Computed values

a-SiO2 with 4.1 OH/nm², etch step (*O)2SiF2 + HF(g) + NH3(g) → (*O)SiF3 + *OH + NH3(g) (HF breaking the Si-O back bond, with NH3 as the proton's relay; once the site has reacted with 1 HF), Si site, starting bonds (Å): F 1.57, F 1.57, O 1.61, O 1.61, cell 1.45 nm² by transition-state theory on r2SCAN+rVV10 (remark: this method missed its lab check on barriers; one patch of a glass that a learned potential made; one site of one small amorphous model; the products lie above the transition state; the surface is metastable, as it has a lower form) -> log10 of the rate constant of crossing the barrier in s⁻¹ (from the adsorbed state, 25 °C) 2.1, log10 of the rate constant of crossing the barrier in s⁻¹ (from the adsorbed state, 250 °C) 6.8, log10 of the rate constant of crossing the barrier in s⁻¹ (from the adsorbed state, 600 °C) 9.3